Simulation summary

According to CCSD(T) embedded in RPA+, vacancy-mediated sulfur diffusion on the oxygen sublattice in α-quartz GeO2 (q=0) (remark: The program warned of excitonic_instability at the lowest form or on the highest hop, so an electronic state may not be the lowest; At the highest saddle the closed shell isn't the lowest electronic state; A doubles amplitude reaches 0.18, so one determinant may be a poor start; this method missed its lab check) has a ΔE_m ([0 0 1] direction) of 3.68 eV. According to hybrid DFT (HSE06), In migration by the vacancy mechanism in Al2O3 (corundum, on Al's site, paired with a vacancy of Al, charge -3) (remark: this method missed its lab check) has a migration barrier in all three dimensions of 2.57 eV. According to hybrid DFT (HSE06), As migration by the interstitial mechanism in YOF [R-3m] (rhombohedral, charge -1) (remark: The lowest form's or the saddle's largest moves, in the smaller cell and then in HSE06, add up to over 0.8 Å, so HSE06's value is less sure) has an energy barrier for three-dimensional migration of 0.98 eV. At the r2SCAN on a learned potential's paths level, O migration by the vacancy mechanism in corundum-type Mg4Ta2O9 [P-3c1] (charge: -2, path: the easiest) shows a diffusion barrier of 1.28 eV. According to DFT (r2SCAN), helium interstitial migration in ordered zinc blende InGaAs2 (q=0) has a migration energy barrier E_m parallel to the (0 0 1) plane of 0.48 eV and an upper-bound migration barrier for 3D percolation of 0.68 eV. At the HSE06 on a learned potential's paths level, vacancy-mediated cadmium self-diffusion in Cd4Te3Se [P-43m, #215] (ion charge: 2, path: the easiest) shows a diffusion barrier of 0.95 eV. At the hybrid DFT (HSE06) level, copper interstitial migration in zinc blende BAs (q=+1) (remark: this method missed its lab check) shows a migration barrier in all three dimensions of 1.19 eV. At the RPA+ on HSE06's orbitals level, boron interstitial migration in zinc blende ZnS (q=+3) (remark: this method missed its lab check) shows a migration barrier in all three dimensions of 1.11 eV. According to DFT (r2SCAN), nitrogen interstitial migration in rock salt MgO (q=+1, unpaired electrons: 2) (remark: this method missed its lab check) has a migration barrier in all three dimensions of 2.39 eV. At the RPA+ on HSE06's orbitals level, calcium interstitial migration in β-Si3N4 (q=+2) (remark: this method missed its lab check) shows a ΔE_m ([0 0 1] direction) of 0.15 eV. According to hybrid DFT (HSE06), vacancy-mediated aluminum diffusion on the gallium sublattice in zinc blende GaP (q=-3) has an energy barrier for three-dimensional migration of 2.09 eV and an energy of the highest saddle point for an impurity jump of 1.88 eV. According to RPA+ on HSE06's orbitals, chlorine interstitial migration in bulk 2H-MoS2 (q=+1) (remark: In this method r2SCAN's two structures are level within 0.03 eV, so they probably aren't its own minimum and saddle, and its own barrier may be higher; The program warned of gap_may_close; this method missed its lab check) has an energy barrier for diffusion within the (0 0 1) plane of 0.00 eV. At the r2SCAN on a learned potential's paths level, vacancy-mediated barium self-diffusion in Ba8ZrTi7O24 [I4mm, #107] (ion charge: 2, path: the easiest) shows a diffusion barrier of 4.55 eV. At the DFT (r2SCAN) level, manganese interstitial migration in polar orthorhombic HfO2 (q=0, unpaired electrons: 1) (remark: If the spin changes on the way, to 3 unpaired electrons, the barrier in r2SCAN could be as low as 1.61 eV; If the spin changes on the way, to 3 unpaired electrons, the barrier in HSE06 could be as low as 1.47 eV; this method missed its lab check) shows a ΔE_m ([0 0 1] direction) of 2.19 eV. At the r2SCAN on a learned potential's paths level, vacancy-mediated fluorine self-diffusion in tysonite LaF3 [P-3c1, #165] (ion charge: -1, path: the easiest) shows a diffusion barrier of 0.11 eV. According to HSE06 on a learned potential's paths, aluminum interstitial migration in CuAu-ordered GaAlAs2 [P-4m2, #115] (ion charge: 3, path: the easiest) has a diffusion barrier of 1.02 eV.